First-principles data

crystal, space group, theory, remark, highest-frequency Γ mode without LO–TO splitting [1/cm]
In₃Sc₂Hf₃, Immm, MACE-MPA-0 (machine-learned potential), without LO-TO splitting, 211
CdSn₂Pb₃S₆, C2/m, r2SCAN meta-GGA, without LO-TO splitting, 243